1. Nb₂SnZr₇C₄N₆ (Cm, #8), intermediate defect pair: DFT (PBEsol) N(E) within ~0.4 eV of EF 0.279 states/eV per atom
2. Sc₅SiSe₄ (I4/m, #87): AM05 N(E) within ~0.4 eV of EF 0.484 states/eV per atom
3. MgCa₅ (P6̄2m, #189), neutral missing Ca atom (VCa) (next to 9 Ca and 3 Mg), 36-atom supercell: DFT (PBEsol) N(E) within ~0.4 eV of EF 1.118 states/eV per atom
4. NbRbI₄Cl₂ (P1̄, #2): sX-LDA (remark: doubtful: it includes the strain energy of another functional's geometry) E_mix (ref. RbNbCl₆ and RbNbI₆, both R3̄) 4.009 meV per atom
5. Co₃Nb (P3m1, #156), neutral missing Co atom (VCo) (site 3 of 5), 36-atom supercell, Co-rich conditions: MACE-MPA-0 (machine-learned potential) (remark: not the ground state) ΔEf 1.6 eV
6. ε-InSe, Rh substitutional on Se (RhSe) (site 1 of 2), sublattice concentration 1/16: hybrid DFT (HSE06) (remark: doubtful) total magnetization of the cell 0.500 Bohr magnetons, maximum local spin moment 0.039 Bohr magnetons
7. stannite HgCu₂GeS₄, Zn substitutional on Cu (ZnCu), sublattice concentration 1/8: PBEsol+D3(BJ) (remark: doubtful: it includes the strain energy of another functional's geometry) substitution energy 0.1 eV
8. Zn₂CdSTe₂(100) surface (I4̄m2, #119), 4.2 Å thick: HISS E_vac − E_CBM 3.0 eV
9. BaIrSbO6 (P312): PBEsol+SOC net magnetic moment μ 0.2 μB/atom
10. In₄AuRh(101) surface (P4/mmm, #123), 3.7 Å thick: hybrid DFT (HSE06) theoretical band-gap energy 0.0 eV
11. SrBa₃LiB₃N₆ (R3̄m, #166): DFT (r2SCAN) hole conductivity effective mass (directional harmonic mean) 0.806 mₑ
12. K₂S₂O₅ (P2₁/m, #11), H substitutional on O (HO) (site 1 of 3), sublattice concentration 1/20: hybrid DFT (HSE06) substitution energy 3.5 eV
13. TeSO₄ (Cc, #9), neutral missing O atom (VO) (site 4 of 4), 24-atom supercell: r2SCAN+rVV10 theoretical max. energy gap near EF 2.498 eV, theoretical energy gap between occupied and unoccupied states 2.498 eV
14. Sc₈P₃S₄O (R3̄m, #166), B substitutional on S (BS) (site 1 of 2), sublattice concentration 1/8: DFT (r2SCAN) a 7.340 Å, length of lattice vector c 18.32 Å, mean distance between the dopant and its 6 nearest neighbours 2.352 Å, atomic volume change ΔΩ/Ω0 2.749 %
15. sudovikovite (PtSe₂), Ti substitutional on Pt (TiPt), sublattice concentration 1/9: PET-OMAD-S (machine-learned potential) (remark: doubtful: it includes the strain energy of another functional's geometry) substitution energy -1.3 eV
16. CoMg₄ (I4/m, #87), Cd substitutional on Mg (CdMg), sublattice concentration 1/20: vdW-DF-C09 N(E) within ~0.4 eV of EF 0.562 states/eV per atom
17. BeZn3S4 (P-43m), Al substituting for Zn, 1 in 12: DFT (PBEsol) substitution energy 1.4 eV
18. ZnHgTe₂ (P1, #1): LC-ωPBE+SOC theoretical max. energy gap near EF 4.931 eV, theoretical energy gap between occupied and unoccupied states 4.931 eV
19. NiV (Pnma, #62), Ti substitutional on vanadium (Ti_V) (10-fold site), sublattice concentration 1/16: DFT (r2SCAN) a 9.582 Å, unit cell dimension b 3.949 Å, length of lattice vector c 5.002 Å, mean distance between the dopant and its 10 nearest neighbours 2.545 Å, atomic volume change ΔΩ/Ω0 0.655 %
20. Sn₂Zn₂CaSr (P3m1, #156), Sc substitutional on Sr (ScSr), sublattice concentration 1/4: vdW-DF2 (remark: doubtful: it includes the strain energy of another functional's geometry) substitution energy 1.3 eV
21. AuIrV₃Nb₃ (R3, #146): PET-OMat-S (machine-learned potential) bulk elastic modulus 195 GPa
22. Ga₄PtIr₃Sr₂ (P4̄m2, #115), Si substitutional on Ga (SiGa) (site 1 of 3), sublattice concentration 1/16: DFT (PBEsol) substitution energy -0.6 eV
23. NiVBaAs₂ (I4̄m2, #119): DFT (PBEsol) S-wave velocity of the polycrystalline material 2.430 km s⁻¹, elastic-constant Debye temperature TD 295.7 K
24. NbZrO₄(001) surface (C2/m, #12), 12.8 Å thick: r2SCAN+D3(BJ) (remark: doubtful: a missing or small moment may come from starting with too little spin, or none) surface energy 1.0 J/m2
25. NiSeO3 (Pnma), (100) surface, 5.8 Å film: PET-OMat-S (machine-learned potential) (remark: not the ground state) surface energy 0.5 J/m2
26. Co4Ni3 (P63/m), (0001) surface, 5.9 Å film: DFT (r2SCAN) N(E) within ~0.2 eV of EF 0.948 states/eV per atom, spin polarization P close to the Fermi level -72.88 %, maximum local spin moment 2.027 Bohr magnetons
27. Ir2Pt (Cmcm), Co substituting for Pt, 1 in 12: DFT (PBEsol) (remark: doubtful) total magnetization of the cell 1.936 Bohr magnetons
28. CdTlSb, film, in (010) orientation,, approximately 10 Å thick, with Hg on the outermost Tl sites: DFT (r2SCAN) E_vac − EF 4.6 eV
29. Ti2Cr2CN3 (R-3m), neutral Cr-on-Ti antisite, 32-atom cell, from the pure elements: hybrid DFT (HSE06) (remark: doubtful: it includes the strain energy of another functional's geometry) ΔEf 2.2 eV
30. Ti3Ir (Fm-3m), neutral Ir vacancy, 32-atom cell: r2SCAN+rVV10 N(E) within ~0.4 eV of EF 1.232 states/eV per atom
31. Ga₂Al₂NPAs₂ (C2, #5): hybrid DFT (HSE06) ΔEf -0.5 eV atom⁻¹
32. ZrKTe₂ (R3m, #160): DFT (r2SCAN) N(E) within ~0.4 eV of EF 0.542 states/eV per atom